Computed values

Formula	Case	Functional	Remark	Result
aqueous-phase oxidation of the Ge-H bond in the Ge(GeH3)F2-H cluster model of Ge by the HO2⁻ anion	3 more waters included explicitly, 1 mol dm⁻³ etchant, oxidation proceeds stepwise	ωB97M-V/SMD//B3LYP-D4	this method missed its lab check; the change with temperature is unreliable; probably too high, as this functional overestimates saddles with a long O-O bond; ωB97M-V's barriers for Ge and SiGe are far above those from measured etch rates	activation free energy at 80 °C (largest rise from the reactants or any earlier minimum, on or off the pathway) 124.2 kJ mol⁻¹; per-bond log10 TST rate (rate in s⁻¹) for 1 M etchant at T = 80 °C -5.5
F⁻-mediated splitting of Si(OH)2F-OSi(OH)3 (SiO2 model cluster) at its Si–O bond under aqueous conditions	associative attack at 1 molar etchant, with 3 more water molecules included explicitly	ωB97M-V/SMD//B3LYP-D4	this method missed its lab check; the change with temperature is unreliable	largest free energy barrier at 80 °C measured from the reactants or any preceding minimum 65.7 kJ mol⁻¹; per-bond log10 TST rate (rate in s⁻¹) for 1 M etchant at T = 80 °C 3.1
aqueous cleavage of the Si-O bond of Si(OH)2(O⁻)-OSiH3 (a cluster model of SiO2 in an alkali) by HF with H3O⁺	3 additional explicit water molecules, 1 M preassociated etchant, associative pathway	ωB97M-V/SMD//B3LYP-D4	this method missed its lab check; the change with temperature is unreliable	largest free energy barrier at 80 °C measured from the reactants or any preceding minimum 33.4 kJ mol⁻¹; log10 of the reaction rate per bond in 1/s from the Eyring equation at 80 °C with the preassociated etchant complex at 1 M 7.9
aqueous cleavage of the Si-O bond of SiF3-OSO2OH (a cluster model of SiO2 in sulfuric acid) by HF2⁻	associative attack at 1 molar etchant, with 3 more water molecules included explicitly	ωB97M-V/SMD//B3LYP-D4	this method missed its lab check; the change with temperature is unreliable	largest free energy barrier at 80 °C measured from the reactants or any preceding minimum 19.1 kJ mol⁻¹; per-bond log10 TST rate (rate in s⁻¹) for 1 M etchant at T = 80 °C 10.0
H3PO4-promoted hydrolytic cleavage of the Si(NH2)2-NH bond (Si–N) in cyclic Si(NH2)2NH(SiH2NH) (a cluster model for silicon nitride) in water	associative attack at 1 molar etchant, with 3 more water molecules included explicitly	ωB97M-V/SMD//B3LYP-D4	this method missed its lab check; the change with temperature is unreliable; probably overstates the barrier, as another protonated group would leave first; another path, with a much lower barrier, may be taken instead; ωB97M-V's Si-N barriers are far below those from measured etch rates	largest free energy barrier at 80 °C measured from the reactants or any preceding minimum 85.8 kJ mol⁻¹; per-bond log10 TST rate (rate in s⁻¹) for 1 M etchant at T = 80 °C 0.2; largest free energy barrier at 160 °C measured from the reactants or any preceding minimum 86.2 kJ mol⁻¹; per-bond log10 TST rate (rate in s⁻¹) for 1 M etchant at T = 160 °C 2.6
hydrolytic cleavage of the tin–oxygen bond of the SnO2 model compound Sn(OH)3-OSn(OH)3 by H3O⁺ in aqueous acid	2 more waters included explicitly, 1 mol dm⁻³ etchant, proceeds by hydrolysis	ωB97M-V/SMD//B3LYP-D4	this method missed its lab check; the change with temperature is unreliable; the metal has fewer neighbors than in many solids, so may react far more easily than its film; the metal may hold too few waters; ωB97M-V's barriers on metals are below measured ones; forms with a further bridge, which can be much lower, were left out	largest free energy barrier at 80 °C measured from the reactants or any preceding minimum 56.2 kJ mol⁻¹; per-bond log10 TST rate (rate in s⁻¹) for 1 M etchant at T = 80 °C 4.6; largest free energy barrier at 160 °C measured from the reactants or any preceding minimum 58.1 kJ mol⁻¹; per-bond log10 TST rate (rate in s⁻¹) for 1 M etchant at T = 160 °C 6.0
Si-H bond oxidation by Br2 in aqueous solution (Si cluster model SiH(SiH3)2-H)	concerted oxidation with 3 additional explicit waters, etchant concentration 1 mol L⁻¹	ωB97M-V/SMD//B3LYP-D4	this method missed its lab check; the change with temperature is unreliable; rough, as its top isn't a saddle	largest free energy barrier at 80 °C measured from the reactants or any preceding minimum 52.1 kJ mol⁻¹; per-bond log10 TST rate (rate in s⁻¹) for 1 M etchant at T = 80 °C 5.2
aqueous cleavage of the Si-O bond of Si(CH=CH2)(OH)2-OSiH3 (a cluster model of a low-k film or a silane's monolayer) by H3PO4	associative attack at 1 molar etchant, with 3 more water molecules included explicitly	ωB97M-V/SMD//B3LYP-D4	this method missed its lab check; the change with temperature is unreliable	largest free energy barrier at 80 °C measured from the reactants or any preceding minimum 98.0 kJ mol⁻¹; per-bond log10 TST rate (rate in s⁻¹) for 1 M etchant at T = 80 °C -1.6; largest free energy barrier at 160 °C measured from the reactants or any preceding minimum 116.9 kJ mol⁻¹; per-bond log10 TST rate (rate in s⁻¹) for 1 M etchant at T = 160 °C -1.1
attack by OH⁻(aq) on the SiON model cluster Si(OSiH3)2(OH)-NHSiH3 with rupture of the Si–N bond	associative attack at 1 molar etchant, with 3 more water molecules included explicitly	ωB97M-V/SMD//B3LYP-D4	this method missed its lab check; the change with temperature is unreliable; ωB97M-V's Si-N barriers are far below those from measured etch rates	largest free energy barrier at 80 °C measured from the reactants or any preceding minimum 51.3 kJ mol⁻¹; per-bond log10 TST rate (rate in s⁻¹) for 1 M etchant at T = 80 °C 5.3
the aqueous cleavage of the Si-N bond of Si(NHSiH3)2F-NHSiH3 (a cluster model of silicon nitride) by water (helped by H2PO4⁻)	3 further explicit waters, etchant at 1 mol/L, associative path	ωB97M-V/SMD//B3LYP-D4	this method missed its lab check; the change with temperature is unreliable; ωB97M-V's Si-N barriers are far below those from measured etch rates	largest free energy barrier at 80 °C measured from the reactants or any preceding minimum 59.6 kJ mol⁻¹; per-bond log10 TST rate (rate in s⁻¹) for 1 M etchant at T = 80 °C 4.0; largest free energy barrier at 160 °C measured from the reactants or any preceding minimum 77.7 kJ mol⁻¹; per-bond log10 TST rate (rate in s⁻¹) for 1 M etchant at T = 160 °C 3.6
the aqueous cleavage of the Si-N bond of Si(NHSiH3)(NH2)2-NH2 (a cluster model of silicon nitride) by HF2⁻	3 further explicit waters, etchant at 1 mol/L, associative path	ωB97M-V/SMD//B3LYP-D4	this method missed its lab check; the change with temperature is unreliable; ωB97M-V's Si-N barriers are far below those from measured etch rates	largest free energy barrier at 80 °C measured from the reactants or any preceding minimum 38.2 kJ mol⁻¹; per-bond log10 TST rate (rate in s⁻¹) for 1 M etchant at T = 80 °C 7.2
aqueous cleavage of the Si-As bond of Si(OH)3-AsH2 (a cluster model of arsenic-doped silicon) by OH⁻	associative attack at 1 molar etchant, with 3 more water molecules included explicitly	ωB97M-V/SMD//B3LYP-D4	this method missed its lab check; the change with temperature is unreliable	largest free energy barrier at 80 °C measured from the reactants or any preceding minimum 56.4 kJ mol⁻¹; per-bond log10 TST rate (rate in s⁻¹) for 1 M etchant at T = 80 °C 4.5